First-principles data

## Sm<sub>2</sub>ThS<sub>5</sub> (Pnma)
r²SCAN shifted to the HSE06 gap results
n (E ∥ a, λ = 589 nm): 2.86
refractive index n along [010] at λ = 589 nm: 2.88
n (E ∥ c, λ = 589 nm): 2.83

## KGaH<sub>2</sub> (Pnma)
r²SCAN shifted to the HSE06 gap results
n (E ∥ a, λ = 589 nm): 2.05
refractive index n along [010] at λ = 589 nm: 3.63
n (E ∥ c, λ = 589 nm): 2.02

## KNiScCl6 (P312)
r²SCAN+U+rVV10 shifted to the HSE06 gap results
ordinary refractive index at 589 nm: 1.78
n (E ∥ c, λ = 589 nm): 1.75

## C<sub>26</sub>H<sub>24</sub>CoN<sub>2</sub>O<sub>12</sub> (P-1)
r²SCAN+rVV10 shifted to the HSE06 gap results
refractive index at 589 nm for light polarized at 31° to a: 1.53
index of refraction at 589 nm along a principal axis tilted 44° from b: 1.77
refractive index (589 nm, 39° from c): 1.91

## Hg<sub>2</sub>IrBr<sub>8</sub> (C2/m)
r²SCAN+rVV10 shifted to the HSE06 gap results
refractive index at 589 nm for light polarized at 26° to a: 1.49
refractive index n along [010] at λ = 589 nm: 2.07
refractive index (589 nm, 25° from c): 2.34

## Ba<sub>3</sub>AlO<sub>4</sub>F (Pnma)
r²SCAN shifted to the HSE06 gap results
n (E ∥ a, λ = 589 nm): 1.84
refractive index n along [010] at λ = 589 nm: 1.84
n (E ∥ c, λ = 589 nm): 1.82

## K3LiIrO4 (C2/c)
r²SCAN shifted to the HSE06 gap results
refractive index n along [010] at λ = 589 nm: 1.88
refractive index (589 nm, 10° from c): 1.91
589 nm index of refraction with vibration direction approximately normal to (100): 2.13

## C7H14ClNS2Sn (P-1)
r²SCAN+rVV10 shifted to the HSE06 gap results
refractive index at 589 nm for light polarized at 50° to a: 1.71
refractive index (589 nm, 36° from c): 1.88
index of refraction at 589 nm along a principal axis tilted 52° from b: 1.91